DD-PBE0 on HSE06 geometries predicts that Na(Ga) in wurtzite GaN (charge 0, spin 1, about Cs symmetry, nucleus: Ga with 4 N at 1.93 to 1.94 Å, 1.94 Å from the atom with the most spin, mean of 2 alike, the lower in isotropic coupling's size of 2 such) (remark: the isotropic part lacks core polarization) has a ⁶⁹Ga isotropic hyperfine coupling of -46.4 MHz and an anisotropic part (A∥ − a_iso)/2 of the ⁶⁹Ga hyperfine interaction of 0.59 MHz.